Simulation summary

Within scalar-relativistic CCSD(T), the Co + Pd system (two neutral atoms in free space) (ΔE = E_pair − ΣE_atom, lowest electronic state identified) (remark: not checked against measurements) is found to have an interaction energy (0.3 Å apart) of 7946.2 eV, an interaction energy (0.35 Å apart) of 5338.5 eV, an interaction energy (0.4 Å apart) of 3704.7 eV, an interaction energy (0.45 Å apart) of 2654.1 eV, an interaction energy (0.5 Å apart) of 1952.4 eV and an interaction energy (0.6 Å apart) of 1029.6 eV.
An In atom (with a share of the trapped electrons; neighbours O at 2.14, 2.24, 2.27 and 2.31 Å; nearest metal Zn at 2.80 Å; 2.67 Å from the defect) at interstitial H (charge -1; as a hydroxyl; nearest metals In at 2.3 Å, Zn at 2.4 Å, In at 2.5 Å, Zn at 2.5 Å and In at 2.7 Å) in a-InGaZnO (In:Ga:Zn = 4:1:1) was studied in LAK on r2SCAN geometries (remark: such values missed their lab check, which had only other elements; a learned potential made the glass; it may ionize in a larger cell; metals trap two of the electrons, and in HSE06 such forms are almost never as stable as charge +1; the sign means little, as η is near 1), where its quadrupole coupling C_Q of ¹¹⁵In equals 224 MHz and its field-gradient asymmetry η equals 0.94.
Within PBEsol on HSE06 geometries, the model's 11 Si atoms bonded to three C and one O in the 4H-SiC in a stack of SiO2/4H-SiC (polar faces, model 3) (remark: atoms' shifts narrowly missed their lab check; one small model of the interface; the frozen core made Si's shifts 12% too large in test molecules) is found to have a mean initial-state Si 2p binding-energy shift (relative to the mean line inside the 4H-SiC) of 0.25 eV, a lowest initial-state Si 2p binding-energy shift (relative to the mean line inside the 4H-SiC) of -0.02 eV and a highest initial-state Si 2p binding-energy shift (relative to the mean line inside the 4H-SiC) of 0.54 eV.
gaseous GaH2 (name: gallium dihydride) was studied in CCSD(T)//ωB97X-D3(BJ) (remark: not checked against measurements), where its vertical ionization energy equals 7.92 eV, its adiabatic ionization energy equals 7.00 eV, its vertical electron affinity equals 0.77 eV, its adiabatic electron affinity equals 1.19 eV and its anion vertical detachment energy equals 1.55 eV.
Within transition-state theory with Eckart tunneling on PW6B95-D3(BJ)//ωB97X-D3(BJ), the gas-phase silylation Al(CH3)2Cl + SiH4 → Al(SiH3)(CH3)2 + HCl (remark: not checked against measurements) is found to have a log10 of the rate constant in cm³ molecule⁻¹ s⁻¹ (100 °C, high-pressure limit) of -35.7, a log10 of the rate constant in cm³ molecule⁻¹ s⁻¹ (200 °C, high-pressure limit) of -30.8, a log10 of the rate constant in cm³ molecule⁻¹ s⁻¹ (300 °C, high-pressure limit) of -27.6 and a log10 of the rate constant in cm³ molecule⁻¹ s⁻¹ (400 °C, high-pressure limit) of -25.3.
the reaction Ir(CH2CHCHCH2)(Cp)* → Ir(CH2CHCCH2)(Cp)* + H* on Ir(111) was studied in rev-vdW-DF2 (remark: this method puts whole depositions too far uphill), where its reaction energy (each species adsorbed separately) equals -3.19 eV.
vacancy-compensated Dy-doped HfO2 (monoclinic, P21/c) with 18.8% Dy on cation sites and 4.69% vacancies on O sites (zero stress, one Hf26Dy6O61 special quasirandom structure (SQS)) was studied in r2SCAN (remark: not checked against measurements), where its shortest edge of the pseudocubic cell equals 5.192 Å, its middle edge of the pseudocubic cell equals 5.213 Å and its longest edge of the pseudocubic cell equals 5.337 Å.
Within r2SCAN on r2SCAN+rVV10 geometries, the reaction Ti-O + H2 → Ti-H + H-O of one molecule with one Ti-O bond in amorphous-phase TiO2 (single reaction site picked for a low TS: breaking bond 1.83 Å, first shell of attacked Ti 6 O, first shell of leaving O 2 Ti, angle at leaving atom 146°) (remark: the same calculation in r2SCAN+rVV10 missed its lab check on reaction energies; a learned potential made the glass; other bonds change too; the search is unsure in glasses with a metal; reducing the cations instead may be far more favourable; the attacked bond doesn't fully break) is found to have a reaction energy (from the free gas and the empty glass, negative if favourable) of 0.91 eV.